Simulation summary

At the LAK on r2SCAN+rVV10 geometries level, 2H-phase WSe2 (P63/mmc) with 4.17% Os-for-W substitution (dopant concentration 6.7×10²⁰ cm⁻³) (bulk, supercell with neutral dopants, fixed undoped r2SCAN+rVV10 lattice, Wyckoff site symmetry mm2, spin-orbit coupling omitted) (remark: not checked against measurements) shows a mean energy of the Os d level in the conduction band (above the valence band edge) of 1.67 eV, a bottom of the Os d level in the conduction band (above the valence band edge) of 1.32 eV, a top of the Os d level in the conduction band (above the valence band edge) of 2.32 eV, a filling of the Os d level in the conduction band of 0.0 % and a share on Os of the Os d level in the conduction band of 31 %.
According to r2SCAN+rVV10, zinc and germanium co-doped zinc blende GaN, 12.5 at.% Zn and 12.5 at.% Ge on the cation sublattice (zero stress, one Ga36Zn6Ge6N48 special quasirandom structure (SQS)) (remark: not checked against measurements) has a lattice constant a of 4.492 Å.
According to HSE06 on r2SCAN geometries (VASP), interstitial Li at the I3 (T2) stacking fault on (0001) in Ge in P63/mmc (charge +1, relative to its lowest site in the bulk) (remark: not checked against measurements) has a site energy (0.0 Å from the fault's middle, beside 6 Ge) of 0.024 eV.
At the rev-vdW-DF2 level, the transition state for diffusion of C into the Si/Ti-terminated C54-TiSi2(131) surface (axes a < b < c, 1.4 C atoms/nm², between its most stable site on the surface and that up to 2.15 Å deep) (remark: the highest saddle may be that of a move along the surface; the saddle leads to a state with a displaced host atom) shows a height of C above the clean surface's top atoms of 0.20 Å, a distance from C to the nearest Si of 1.84 Å, a distance from C to the nearest Ti of 2.06 Å and a Bader charge of C of -1.99 e.
According to a mean-field microkinetic model on optB88-vdW//rev-vdW-DF2 (worse than guessing on published processes), thermal atomic layer deposition of Rh on Rh(100) using (MeCp)Rh(chd) followed by O3 (doses: 10 Pa for 2 s then 100 Pa for 10 s, with 5 s purges, chd: 1,3-cyclohexadiene) (remark: this model missed its lab check; the model has no sink for the precursor's carbon, so any that stays limits growth; saturation is unsure, as dense layers rebuild the surface) has a lowest temperature of the ALD window (scanned from 50 to 400 °C) of 200 °C.
According to r²SCAN, La on Ca's site next to interstitial F in CaF2 in Fm-3m (in its lowest form at each charge) (remark: not checked against measurements) has a lowest principal value of the elastic dipole (positive if it expands the crystal) (charge 0) of 7.3 eV, a middle principal value of the elastic dipole (positive if it expands the crystal) (charge 0) of 8.4 eV and a highest principal value of the elastic dipole (positive if it expands the crystal) (charge 0) of 8.4 eV.
At the r2SCAN+rVV10 on rev-vdW-DF2 geometries level, an ordered monolayer of the thiol C6HF5S (R-SH → RS* + ½ H2, R = pentafluorophenyl) on bare TiN(100) (3.74 molecules per nm², 2 per cell) (remark: not checked against measurements) shows a reaction energy per molecule (from the uncoated surface and the gas, negative if favourable) of -1.92 eV and a work function of the uncoated surface of 2.80 eV.
At the rev-vdW-DF2//r2SCAN+rVV10 level, SiBr4 adsorbed at the bare (-111) face of monoclinic HfO2 (undissociated, 0.76 molecules/nm²) (remark: not checked against measurements; at best metastable, as a reacted form is lower in r2SCAN+rVV10; a bond of the surface opens) shows an adsorption energy (negative if bound) of -0.99 eV.
At the r2SCAN-D4/SMD//B3LYP-D4 level, the Y-O bond scission of Y(OH)2(H2O)-OSi(OH)3 by water in aqueous solution, as a cluster model of Y silicate (model with 3 extra explicit waters, bond hydrolysis in pure water) (remark: this method missed its lab check; the change with temperature is unreliable; the metal has fewer neighbors than in many solids, so may react far more easily than its film; the metal may hold too few waters; ωB97M-V's barriers on metals are below measured ones; forms with a further bridge, which can be much lower, were left out) shows a log10 of the Eyring rate per bond in s⁻¹ (80 °C, in pure water) of 8.9 and a log10 of the Eyring rate per bond in s⁻¹ (160 °C, in pure water) of 9.6.
At the HSE level, an O-vacancy center plus extra F in the near-interface region of the HfO2/Si(001) structure (d = 1.1 Å from interface 1 (upper Si(001)/a-HfO2 interface) into amorphous HfO2) (remark: one site in one model; includes a wider rearrangement of the stack; not checked against measurements) shows a binding energy (positive if bound) relative to interstitial F 6.0 Å into the amorphous HfO2 (Fermi level at the CBM of Si) of 0.45 eV.
According to rev-vdW-DF2//r2SCAN+rVV10, the reaction NMe2* → MeN=CH2* + H* (ligand's decomposition on a metal; following HNMe2 → NMe2* + H) on bare W(110) (1.13 nm² cell) has an activation barrier of 0.50 eV and a reverse barrier of 1.30 eV.
According to LAK on r2SCAN geometries, a Ga atom (bonded to 4 O; 2.96 Å from the defect) at interstitial H (charge -1; as a hydroxyl; nearest metals Ga at 2.5 Å, Zn at 2.6 Å, Ga at 2.7 Å, Zn at 2.7 Å and Zn at 2.9 Å) in amorphous Ga-Zn-O with Ga:Zn = 2:1 (remark: such values missed their lab check; a learned potential made the glass; metals trap two of the electrons; includes a lasting rearrangement of the glass) has a quadrupole coupling C_Q of ⁷¹Ga of 21.0 MHz.
At the ωB97X-D3(BJ) level, the product complex of the gas-phase abstraction Rh(Me-amd)(CO)2 + F → Rh(CH3NC(CH3)NCH2)(CO)2 + HF (doublet; Me-amd: N,N'-dimethylacetamidinate) shows an entropy at 298 K and 1 bar relative to the separated reactants of -120.0 J/(mol K), a total Hirshfeld charge on the first reactant's atoms of 0.30 e and a net spin population on the first reactant's atoms of 1.00.
According to LC-ωPBE-D3(BJ)/SMD//B3LYP-D4, the cleavage of the Si–O bond by aqueous HF2⁻ in the Si(OH)2F-OSi(OH)3 cluster model of SiO2 (no additional explicit waters, 1 M etchant, associative pathway) (remark: this method missed its lab check; the change with temperature is unreliable; with so few waters the barrier may be far off) has a log10 of the Eyring rate per bond in s⁻¹ (80 °C, 1 mol/L of etchant) of 6.9.
At the harmonic transition-state theory on rev-vdW-DF2 level, HCOOH* dissociation to COOH* + H* on I/Mo(321) with 5.4 I atoms/nm² (cell cross-section 1.11 nm^2) (remark: this method missed its lab check on clean surfaces' barriers; the layer rearranges into a higher form than its reference, and a lower one may exist; no saddle, as the path falls straight to the products) shows a log10 of the forward rate constant in s⁻¹ (200 °C) of 11.3, a log10 of the forward rate constant in s⁻¹ (300 °C) of 11.6, a log10 of the forward rate constant in s⁻¹ (400 °C) of 11.8 and a log10 of the backward rate constant in s⁻¹ (300 °C, per site at unit coverages) of 5.8.
At the HSE06//r2SCAN+rVV10 level, initially bare diamond(100), with symmetric dimers (2×1), after adsorbing 7.9 HCl per nm² (1.01 nm² cell) (remark: r2SCAN+rVV10 missed its lab check on level shifts; r2SCAN+rVV10's magnetism here may be an artefact) shows a highest occupied level of the slab's upper half (relative to vacuum) of -7.08 eV and a lowest unoccupied level of the slab's upper half (relative to vacuum) of -1.22 eV.
At the HSE level, nickel incorporated on the magnesium sublattice in ordered Mg0.5Zn0.5Se in P-4m2 (alloy with ordered site occupancies) (remark: this method missed its lab check on levels) shows a zero phonon line (hole capture at charge -1) of 2.26 eV, a relaxation energy (hole capture at charge -1) of 0.25 eV, a mean phonon energy (hole capture at charge -1) of 27 meV, a lower bound on the Huang Rhys factor (hole capture at charge -1) of 9.3, a classical barrier to nonradiative capture (hole capture at charge -1) of 4.04 eV and an emission peak if radiative (hole capture at charge -1) of 2.01 eV.
At the LAK on r2SCAN geometries level, a Zn atom (bonded to 4 O at 1.92 to 2.05 Å) in amorphous In-Zn-O with In:Zn = 5:1 (non-defective cell, melt-quench realization 4) (remark: such values missed their lab check; a learned potential made the glass) shows a quadrupole coupling C_Q of ⁶⁷Zn of 17.6 MHz.
According to rev-vdW-DF2 with HSE06 band edges, titanium incorporated on the carbon sublattice in silicon carbodiimide nitride in Aea2 (chemical potentials referenced to the elemental phases) (remark: not converged with the cell's size; not checked against measurements) has a formation energy with Fermi level in mid gap of -0.25 eV and a most stable charge with Fermi level in mid gap of 0.00 e.
At the r2SCAN+rVV10 level, a Co atom (in C6H5CoO; bonded to 6 C, and to 2 Pt of the surface) of the adsorbed product of the step CoCp(CO)2 → Co(C5H5)(CO)* + CO* on pristine Pt(111) (coverage = 0.94/nm2) (remark: not fully relaxed in its magnetic state; the product may have lower forms) shows a shortest bond length Co-C of 1.87 Å, a longest bond length Co-C of 2.11 Å, a shortest bond length Co-Pt (to the surface) of 2.49 Å, a longest bond length Co-Pt (to the surface) of 2.64 Å and a height above the adsorbate-free surface's top heavy atom of 2.1 Å.
At the GGA-PBEsol level, the band of the antisymmetric Zn-O stretch of O bonded to Mo and three Zn (mixed with the antisymmetric Mo-O stretch of O bonded to Mo and three Zn; the higher in wavenumber of 2 such; one mode per cell) at the reacting site after the step MoO2Cl2 → MoO2Cl* + Cl* on bare wurtzite ZnO(10-10) (supercell cross-section 1.3 nm²) (remark: not checked against measurements; the product may have lower forms; less sure, as it couples to atoms that were held) shows an infrared intensity (per cell, field normal to the surface) of 0.0 km/mol.
At the rev-vdW-DF2//r2SCAN+rVV10 level, the reaction N-H* + SiBr4 → N-SiBr3* + HBr (first ligand exchange) on β-Si3N4(0001) functionalized with 6.0 NH2 and 6.0 NH per square nanometer (slab area 1.50 nm² per cell) (remark: not checked against measurements; includes a rearrangement after desorption) shows a desorption energy of the gaseous product of -0.15 eV.
At the r2SCAN+rVV10//rev-vdW-DF2 level, bond scission in Mo(NH2)(PF3)2* to give Mo(PF3)2* and NH2* on a β-Mo2N(001) slab terminated by Mo and N atoms (remark: this method puts whole depositions too far uphill) shows a reaction energy (each species adsorbed separately) of 0.24 eV.
According to r²SCAN, an O atom (bonded to 2 In and 2 Ga; 2.73 Å from the defect) at an O vacancy holding one H (charge +1; as H on metal; the missing O was bonded to 1 In and 2 Ga; nearest metals Ga at 1.6 Å, Ga at 2.8 Å, In at 2.8 Å, In at 2.9 Å and Zn at 3.2 Å) in amorphous indium gallium zinc oxide with an atomic ratio of In:Ga:Zn = 1:2:1 (remark: such values missed their lab check; a learned potential made the glass) has a quadrupole coupling C_Q of ¹⁷O of 3.50 MHz and a field-gradient asymmetry η of 0.58.
According to GGA-PBEsol, the band of the twist of CH2 bonded to C and Zn (mixed with the rock of CH3 bonded to C; one mode per cell) at the reacting site after the step Hf-O-H* + ZnEt2 → Hf-O-ZnEt* + C2H6 (earlier: HfCl4 binds at O-H and loses Cl as HCl, then H2O replaces the grafted group's Cl with OH, releasing HCl (three times)) on α-cristobalite SiO2(101) slab bearing 4.9 single silanols (≡Si-OH) per square nanometer of surface (supercell cross-section 1.6 nm²) (remark: not checked against measurements; another conformer than in r2SCAN+rVV10; the product may have lower forms; rough, from few k-points) has an infrared intensity (per cell, summed over both in-plane directions) of 2.3 km/mol.
According to LDA, Hf0.75Zr0.25O2 (polar orthorhombic Pca2₁) doped with Sc on 12.5% of the cation sublattice and charge-balanced by vacancies on 3.12% of O sites (zero stress, one Hf21Zr7Sc4O62 special quasirandom structure (SQS)) (remark: not checked against measurements; the polar phase is strongly distorted) has a Hill bulk modulus of 228 GPa and a Hill shear modulus of 94 GPa.
According to ωB97M-V/SMD//B3LYP-D4, the ethylenediamine-assisted reaction Si(OSiH3)3-OH + H2O (aq, Si-O cleavage, SiO2 cluster model) (3 additional explicit water molecules, 1 M etchant, associative mechanism) (remark: this method missed its lab check) has a Gibbs energy of the reactant complex relative to the separated reactants (25 °C) of -6.4 kJ/mol, a Gibbs energy of the first transition state relative to the separated reactants (Si-O forms and H transfer, 25 °C) of 44.0 kJ/mol, a Gibbs energy of the first intermediate relative to the separated reactants (adduct, 25 °C) of 38.6 kJ/mol, a Gibbs energy of the second intermediate relative to the separated reactants (adduct, 25 °C) of 19.7 kJ/mol, a Gibbs energy of the third transition state relative to the separated reactants (H transfer, 25 °C) of 42.4 kJ/mol and a Gibbs energy of the third intermediate relative to the separated reactants (adduct, 25 °C) of 39.5 kJ/mol.
According to HSE, yttrium incorporated on the zirconium sublattice neighboring hydrogen in an interstitial position in ordered Hf0.5Zr0.5O2 in Pc (ordered alloy, ground-state structure in each charge state) (remark: not checked against measurements) has a transition level above the valence band top at a hydrostatic volume change of -1.5% (0/-2) of 4.060 eV, a transition level above the valence band top at a hydrostatic volume change of +1.5% (0/-2) of 4.031 eV, a transition level above the valence band top at -2% biaxial strain in the (001) plane (0/-2) of 3.975 eV, a transition level above the valence band top at +2% biaxial strain in the (001) plane (0/-2) of 4.090 eV, a transition level above the valence band top at -1% strain under uniaxial stress along [100] (0/-2) of 4.008 eV and a transition level above the valence band top at +1% strain under uniaxial stress along [100] (0/-2) of 4.073 eV.
At the HSE06 on r2SCAN geometries level, a Ga atom (bonded to 4 O; 2.70 Å from the defect) at interstitial H (charge -1; as a hydroxyl; nearest metals Zn at 2.5 Å, Ga at 2.7 Å, In at 2.7 Å, Zn at 2.7 Å and In at 2.9 Å) in amorphous indium gallium zinc oxide with an atomic ratio of In:Ga:Zn = 3:1:1 (remark: such values missed their lab check; a learned potential made the glass; it may ionize in a larger cell; metals trap two of the electrons, and in HSE06 such forms are almost never as stable as charge +1; the sign means little, as η is near 1) shows a quadrupole coupling C_Q of ⁷¹Ga of -12.0 MHz.
According to HSE, silicon incorporated on the aluminum sublattice neighboring zinc incorporated on the aluminum sublattice in α-aluminum(III) oxide (most stable configuration of each charge state) (remark: the pair may not be bound; not checked against measurements) has a change in formation energy at a hydrostatic volume change of -1.5% (charge -2, Fermi level at the valence band top) of 361 meV, a change in formation energy at a hydrostatic volume change of +1.5% (charge -2, Fermi level at the valence band top) of -362 meV, a change in formation energy at -2% biaxial strain in the (001) plane (charge -2, Fermi level at the valence band top) of 738 meV, a change in formation energy at +2% biaxial strain in the (001) plane (charge -2, Fermi level at the valence band top) of -1225 meV, a change in formation energy at -1% strain under uniaxial stress along [100] in the most favourable orientation (charge -2, Fermi level at the valence band top) of 112 meV and a change in formation energy at +1% strain under uniaxial stress along [100] in the most favourable orientation (charge -2, Fermi level at the valence band top) of -239 meV.
According to LC-ωPBE-D3(BJ)/SMD//B3LYP-D4, the aqueous cleavage of the Ge-O bond of Ge(GeH3)(OH)2-OGeH3 (a cluster model of germanium's native oxide) by water (3 additional explicit water molecules, pure water, associative mechanism) (remark: this method missed its lab check; in ωB97M-V/SMD it lies below a neighboring minimum, so is no barrier from that side) has a Gibbs energy of the second transition state relative to the separated reactants (Ge-O breaks, 25 °C) of 39.8 kJ/mol.
According to DD-RSH-CAM, potassium in an interstitial position in α-aluminium trifluoride (remark: a lower state may be missing; this method missed its lab check on levels) has a zero phonon line (hole capture at charge 0) of 14.64 eV, a relaxation energy (hole capture at charge 0) of 3.81 eV, a mean phonon energy (hole capture at charge 0) of 51 meV, a lower bound on the Huang Rhys factor (hole capture at charge 0) of 74.7, a classical barrier to nonradiative capture (hole capture at charge 0) of 7.70 eV and an emission peak if radiative (hole capture at charge 0) of 10.83 eV.